Computed values

Within WC, RhAl₃(111) (space group Pm3̄m) (film 8.9 angstroms in thickness) is found to have a density of electronic states g(E) within roughly 0.2 eV on either side of the Fermi level of 0.397 states/eV per atom.

TiTaC₂(112̄0) (space group R3̄m) (film 6.2 angstroms in thickness) was studied in DFT-PBE, where its density of electronic states g(E) within roughly 0.2 eV on either side of the Fermi level equals 0.470 states/eV per atom.

Within DFT-PBE, the (110) surface of alpha-Sn (space group Fd-3m) (14.1 Å film, hydrogen-capped) (remark: doubtful) is found to have a density of electronic states g(E) within roughly 0.2 eV on either side of the Fermi level of 0.015 states/eV per atom.

A sheet of Zn3SiSe (space group P3m1) (3 layers) was studied in r2SCAN+D3(BJ), where its density of electronic states g(E) within roughly 0.2 eV on either side of the Fermi level equals 0.161 states/eV per atom.

Within DFT-PBE, ordered PdGe₀.₅Si₀.₅(100) (space group P2₁) (film 4.9 angstroms in thickness) is found to have a density of electronic states g(E) within roughly 0.2 eV on either side of the Fermi level of 0.238 states/eV per atom.

Within DFT-r2SCAN, body-centered cubic niobium(110) (film 14.0 angstroms in thickness) is found to have a density of electronic states g(E) within roughly 0.2 eV on either side of the Fermi level of 1.357 states/eV per atom.

B33 ZrNi(001) (film 4.0 angstroms in thickness) was studied in DFT-r2SCAN, where its density of electronic states g(E) within roughly 0.2 eV on either side of the Fermi level equals 0.986 states/eV per atom.

Pd2As (space group P-62m) was studied in DFT-r2SCAN, where its density of electronic states g(E) within roughly 0.2 eV on either side of the Fermi level equals 0.532 states/eV per atom.

Within DFT-PBE, Co₂FeAl (space group P4/mmm) (remark: doubtful) is found to have a density of electronic states g(E) within roughly 0.2 eV on either side of the Fermi level of 0.286 states/eV per atom and a spin polarization P close to the Fermi level of 40.20 %.

Within DFT (LDA), the (11-20) surface of Ni2Al5 (space group R-3m) (7.0 Å film) (remark: doubtful) is found to have a density of electronic states g(E) within roughly 0.2 eV on either side of the Fermi level of 0.499 states/eV per atom.

Within DFT-PBE, MnP-type platinum monogermanide(001) (space group Pnma) (film 9.1 angstroms in thickness) is found to have a density of electronic states g(E) within roughly 0.2 eV on either side of the Fermi level of 0.473 states/eV per atom.

The (0001) surface of 4H-Ag (space group P63/mmc) (16.4 Å film) was studied in SCC-DFTB (tight binding), where its density of electronic states g(E) within roughly 0.2 eV on either side of the Fermi level equals 0.340 states/eV per atom.

The (100) surface of WMoC (space group I-4m2) (8.6 Å film) was studied in DFT-r2SCAN, where its density of electronic states g(E) within roughly 0.2 eV on either side of the Fermi level equals 0.545 states/eV per atom.

RuVO₄(100) (space group Cmmm) (film 6.5 angstroms in thickness) was studied in optB88-vdW, where its density of electronic states g(E) within roughly 0.2 eV on either side of the Fermi level equals 0.460 states/eV per atom.

Within DFT-r2SCAN, the (111) surface of Mg3Sc (space group Pm-3m) (5.2 Å film) is found to have a density of electronic states g(E) within roughly 0.2 eV on either side of the Fermi level of 1.202 states/eV per atom.

The (11-20) surface of AgAl (space group P-6m2) (8.8 Å film) was studied in DFT-PBEsol, where its density of electronic states g(E) within roughly 0.2 eV on either side of the Fermi level equals 0.418 states/eV per atom.